First-principles data

amorphous Al2O3 film on amorphous In3GaZn2O8, Al atom (bonded to 4 O at 1.77 to 1.82 Å; 2.1 Å from the defect's centre; 2.8 Å into the amorphous Al2O3 from the interface) at an O vacancy (charge +2; 3.3 Å into the amorphous Al2O3 from the interface) in a stack
functional: HSE06 ΔSCF
remark: atoms' shifts narrowly missed their lab check; one small model of the interface; includes a wider rearrangement of the stack; the frozen core made Al's shifts 12% off in test molecules
EB(Al 2p, with defect) − EB(Al 2p, same atom without defect): 0.98 eV